Calculated properties

DFT (PBEsol) predicts that RbNdS2 (R-3m) has a largest spin moment on one atom of 2.890 μB.